Simulation summary

PBEsol predicts that molybdenum cluster containing 6 atoms, supported on rhodium(111) (energetically best arrangement flat on the substrate) has a min. d(Mo–Mo), intracluster of 2.36 Å, a min. distance to a surface rhodium atom of 2.43 Å, a q_B(cluster) of 2.11 e, a Hirshfeld-partitioned net spin moment on the supported cluster of 0.0 μB and a metal–support adhesion energy of the whole cluster, with the free cluster held in its adsorbed shape (positive if bound) of 20.83 eV.

r2SCAN+rVV10 gives a 3-atom Mo nanocluster on the (0001) face of 4H-SiC, with one hydrogen atom bound to each outermost silicon atom (lowest energy found, reactions with the surface allowed) (remark: it reacts with the surface, and a lower structure may well be missing) a min. d(Mo–Mo), intracluster of 2.27 Å, a min. distance to a surface hydrogen atom of 1.88 Å, a q_B(cluster) of 1.57 e, a Hirshfeld-partitioned net spin moment on the supported cluster of 0.0 μB and a metal–support adhesion energy of the whole cluster, with the free cluster held in its adsorbed shape (positive if bound) of 5.80 eV.

r2SCAN+rVV10 predicts that a 3-atom molybdenum nucleus on the clean AlN(10-10) surface (lowest-energy non-flat-lying structure) has a min. d(Mo–Mo), intracluster of 2.11 Å, a min. distance to a surface nitrogen atom of 2.35 Å, a q_B(cluster) of -0.06 e, a Hirshfeld-partitioned net spin moment on the supported cluster of 1.9 μB and a metal–support adhesion energy of the whole cluster, with the free cluster held in its adsorbed shape (positive if bound) of 5.40 eV.

r2SCAN+rVV10 gives Mo_5/ML-WS2 (ML = monolayer) (energetically best arrangement flat on the substrate) a min. d(Mo–Mo), intracluster of 2.06 Å, a min. distance to a surface sulfur atom of 2.42 Å, a q_B(cluster) of 1.15 e, a Hirshfeld-partitioned net spin moment on the supported cluster of 0.0 μB and a metal–support adhesion energy of the whole cluster, with the free cluster held in its adsorbed shape (positive if bound) of 4.15 eV.

r2SCAN+rVV10 predicts that a 3-atom molybdenum nucleus on the clean NiAl(110) surface (lowest-energy non-flat-lying structure) has a min. d(Mo–Mo), intracluster of 2.19 Å, a min. distance to a surface nickel atom of 2.47 Å, a q_B(cluster) of 0.11 e, a Hirshfeld-partitioned net spin moment on the supported cluster of 1.7 μB and a metal–support adhesion energy of the whole cluster, with the free cluster held in its adsorbed shape (positive if bound) of 6.01 eV.

r2SCAN+rVV10 predicts that Mo ad-cluster of 3 atoms on a freestanding MoS2 sheet one layer thick, lacking one in 16 of its top S atoms (energetically best arrangement flat on the substrate) (remark: the flat form isn't level) has a min. d(Mo–Mo), intracluster of 2.09 Å, a min. distance to a surface sulfur atom of 2.43 Å, a q_B(cluster) of 1.17 e, a Hirshfeld-partitioned net spin moment on the supported cluster of 1.7 μB and a metal–support adhesion energy of the whole cluster, with the free cluster held in its adsorbed shape (positive if bound) of 6.45 eV.

PBEsol gives a 3-atom molybdenum nucleus on the clean RuO2(110) surface (lowest-energy non-flat-lying structure) (remark: the slab's magnetism may be an artefact) a min. d(Mo–Mo), intracluster of 2.27 Å, a min. distance to a surface oxygen atom of 1.96 Å, a q_B(cluster) of 2.45 e, a Hirshfeld-partitioned net spin moment on the supported cluster of 0.0 μB and a metal–support adhesion energy of the whole cluster, with the free cluster held in its adsorbed shape (positive if bound) of 10.60 eV.

PBEsol gives a 4-atom Mo cluster on bare RuAl(110) (lowest flat-lying form) a min. d(Mo–Mo), intracluster of 2.40 Å, a min. distance to a surface ruthenium atom of 2.44 Å, a q_B(cluster) of 0.20 e, a Hirshfeld-partitioned net spin moment on the supported cluster of 1.2 μB and a metal–support adhesion energy of the whole cluster, with the free cluster held in its adsorbed shape (positive if bound) of 12.63 eV.

r2SCAN+rVV10 gives an adsorbed Mo cluster of 3 atoms on fluorinated alpha-Al2O3 (0001) having 15.3 F/nm² in bridging positions (lowest-energy non-flat-lying structure) a min. d(Mo–Mo), intracluster of 2.11 Å, a min. distance to a surface fluorine atom of 2.62 Å, a q_B(cluster) of 0.10 e, a Hirshfeld-partitioned net spin moment on the supported cluster of 1.9 μB and a metal–support adhesion energy of the whole cluster, with the free cluster held in its adsorbed shape (positive if bound) of 0.44 eV.

r2SCAN+rVV10 gives a supported Mo_5 cluster on Ru(0001) with a quarter-monolayer (2×2) adlayer of hcp-site O (energetically best arrangement flat on the substrate) (remark: the slab's magnetism may be an artefact; the flat form may be barely stable, or a saddle) a min. d(Mo–Mo), intracluster of 2.28 Å, a min. distance to a surface ruthenium atom of 2.55 Å, a q_B(cluster) of 1.88 e, a Hirshfeld-partitioned net spin moment on the supported cluster of 0.2 μB and a metal–support adhesion energy of the whole cluster, with the free cluster held in its adsorbed shape (positive if bound) of 13.81 eV.

r2SCAN+rVV10 gives a 2-atom Mo cluster on monolayer MoTe2 (lowest flat-lying form) a min. d(Mo–Mo), intracluster of 2.03 Å, a min. distance to a surface tellurium atom of 2.89 Å, a q_B(cluster) of 0.37 e, a Hirshfeld-partitioned net spin moment on the supported cluster of 0.2 μB and a metal–support adhesion energy of the whole cluster, with the free cluster held in its adsorbed shape (positive if bound) of 1.37 eV.

PBEsol gives molybdenum cluster containing 2 atoms, supported on titanium(0001) (energetically best arrangement flat on the substrate) (remark: includes a change of the slab's own moment; the program warned about an electronic state; the slab's magnetism may be an artefact) a min. d(Mo–Mo), intracluster of 2.26 Å, a min. distance to a surface titanium atom of 2.38 Å, a Hirshfeld-partitioned net spin moment on the supported cluster of 0.0 μB and a metal–support adhesion energy of the whole cluster, with the free cluster held in its adsorbed shape (positive if bound) of 8.17 eV.

r2SCAN+rVV10 predicts that a 3-atom molybdenum nucleus on the clean α-MoO3(010) surface (energetically best arrangement flat on the substrate) has a min. d(Mo–Mo), intracluster of 2.40 Å, a min. distance to a surface oxygen atom of 1.93 Å, a q_B(cluster) of 3.43 e, a Hirshfeld-partitioned net spin moment on the supported cluster of 0.0 μB and a metal–support adhesion energy of the whole cluster, with the free cluster held in its adsorbed shape (positive if bound) of 11.24 eV.

r2SCAN+rVV10 gives a 6-atom Mo cluster on graphene (lowest heaped or upright form) (remark: the program warned about an electronic state) a min. d(Mo–Mo), intracluster of 2.35 Å, a min. distance to a surface carbon atom of 2.30 Å, a q_B(cluster) of 1.66 e, a Hirshfeld-partitioned net spin moment on the supported cluster of 0.0 μB and a metal–support adhesion energy of the whole cluster, with the free cluster held in its adsorbed shape (positive if bound) of 3.87 eV.

r2SCAN+rVV10 gives a cluster of 2 Mo atoms on a single layer of 1T-SnS2 (lowest-energy non-flat-lying structure) a min. d(Mo–Mo), intracluster of 2.27 Å, a min. distance to a surface sulfur atom of 2.35 Å, a q_B(cluster) of 1.39 e, a Hirshfeld-partitioned net spin moment on the supported cluster of 1.3 μB and a metal–support adhesion energy of the whole cluster, with the free cluster held in its adsorbed shape (positive if bound) of 3.69 eV.

r2SCAN+rVV10 predicts that a 4-atom Mo cluster on Ta(110) (lowest flat-lying form) has a min. d(Mo–Mo), intracluster of 2.51 Å, a min. distance to a surface tantalum atom of 2.55 Å, a q_B(cluster) of -1.20 e, a Hirshfeld-partitioned net spin moment on the supported cluster of 0.0 μB and a metal–support adhesion energy of the whole cluster, with the free cluster held in its adsorbed shape (positive if bound) of 14.76 eV.